Computed values

HSE06 predicts that Zr interstitial migration in beta-silicon nitride [P63/m, #176] (path: the lowest for long-range travel along one line, charge +2) (remark: not checked against measurements) has an activation barrier for hopping of 0.80 eV and a ΔVm (> 0 if the migration barrier rises under compression) of -0.4 Å^3. LC-ωPBE-D3(BJ)/SMD//B3LYP-D4 gives Si-H cleavage by H2O(l) in Si(OH)F2-H (3 further explicit waters, in pure water, associative path) (remark: this method missed its lab check) a G(reactant complex) − G(separated reactants) at 25 °C of 15.3 kJ mol⁻¹, a first transition-state free energy referenced to the reactants at infinite separation (silicon–oxygen bond formation, 25 °C) of 25.6 kJ mol⁻¹, a Gibbs free energy of the intermediate (adduct) relative to the separated reactants at 25 °C of 20.2 kJ mol⁻¹, a G(TS2) − G(separated reactants) for Si–H cleavage with 3 H transfers at 25 °C of 75.6 kJ mol⁻¹ and a ΔG(separated reactants → product complex) at 25 °C of -77.6 kJ mol⁻¹. r²SCAN-D4//ωB97X-D3(BJ) gives the gas-phase dissociative electron attachment e⁻ + Rh(acac)(C2H4) → Rh(acac)⁻ + C2H4 (acac: acetylacetonato) (remark: not checked against measurements; a ground state's spin is unsure) a thermochemical threshold at 0 K of 1.38 eV. rev-vdW-DF2//r²SCAN+rVV10 gives bare RuO2(110) (1.18 nm² cell) a φ of 5.77 eV. RPBE on rescaled r²SCAN geometries predicts that a free-standing 0.49 nm diameter [111] nanowire of Nb [Im-3m] (3 atoms per repeat, 300 K, current along the wire) (remark: not checked against measurements; functionals differ widely on its moments) has a ballistic conductance at -0.2 eV relative to the Fermi level of 3.68 G₀, a ballistic conductance at -0.1 eV relative to the Fermi level of 3.16 G₀, a ballistic conductance at +0.1 eV relative to the Fermi level of 4.71 G₀ and a ballistic conductance at +0.2 eV relative to the Fermi level of 3.27 G₀. HSE06+rVV10 on r²SCAN+rVV10 geometries gives single Cr atom on suspended pristine single-layer h-BN, 6% biaxial tension applied (remark: not checked against measurements; assumes that the spin changes freely) a trans-sheet penetration energy barrier measured from the as-landed position of 4.30 eV. TASK on r²SCAN geometries gives ZnO:Y (P63mc, [Y] = 1.2×10²¹ cm⁻³, 2.78% of Zn sites) (periodic array of neutral dopants, at the undoped r2SCAN lattice, no spin-orbit coupling) (remark: not checked against measurements) a computed bandgap of the undoped material of 2.069 eV. rev-vdW-DF2 predicts that Ir(211) with adsorbed CCHCH2CCCHCHC has a minimum bond length from adsorbed-species carbon to surface iridium of 1.99 Å and a d_max(C-C) within the adsorbate of 1.52 Å.